monoclinic Bi2CaO4(001) slab (C2/m)
functional: r2SCAN+rVV10
ionization potential: 5.83 eV

orthorhombic HNOSn(101) slab (Pnma)
functional: r2SCAN+rVV10
ionization potential: 4.89 eV

orthorhombic InSb(100) slab (Pbam)
functional: r2SCAN+rVV10
ionization potential: 4.79 eV
experiment: InSb (F-43m): ionisation energy = 4.8 eV (sum of gap and electron affinity)

trigonal CsP2S6Sc(0001) slab (P312)
functional: r2SCAN+rVV10
ionization potential: 4.04 eV